Computed values

wurtzite-derived TiZnN2 by the study of doping limits (r2SCAN, against HSE06's band edges) => p-type pinning level E_pin − E_VBM 1.55 eV, n-type Fermi-level limit below E_C 0.91 eV
Mg10Sb2Te7 in C2, monoclinic by the study of doping limits (r2SCAN+rVV10, against HSE06's band edges) => p-type pinning level E_pin − E_VBM 0.87 eV, n-type Fermi-level limit below E_C 1.12 eV, minimum of the electron and hole doping limits 0.87 eV
GeSi6 in C2, monoclinic by the study of doping limits (r2SCAN, against HSE06's band edges) => p-type pinning level E_pin − E_VBM -0.69 eV, n-type Fermi-level limit below E_C -0.84 eV
Ga6Te5Se in P-62m by the study of doping limits (r2SCAN+rVV10, against HSE06's band edges) => p-type pinning level E_pin − E_VBM -1.09 eV
KSc3In2Se2S4 in C2/m by the study of doping limits (r2SCAN+rVV10, against HSE06's band edges) => p-type pinning level E_pin − E_VBM -0.21 eV, n-type Fermi-level limit below E_C 1.06 eV
GeAs in P63/mmc, hexagonal by the study of doping limits (r2SCAN+rVV10, against HSE06's band edges) => p-type pinning level E_pin − E_VBM -1.00 eV, n-type Fermi-level limit below E_C -0.47 eV
BaSrSmGaS5 in Ima2 by the study of doping limits (r2SCAN, against HSE06's band edges) => p-type pinning level E_pin − E_VBM 0.43 eV, n-type Fermi-level limit below E_C 1.19 eV, minimum of the electron and hole doping limits 0.43 eV
K2S2 in Cmce, orthorhombic by the study of doping limits (r2SCAN+rVV10, against HSE06's band edges) => p-type pinning level E_pin − E_VBM 0.20 eV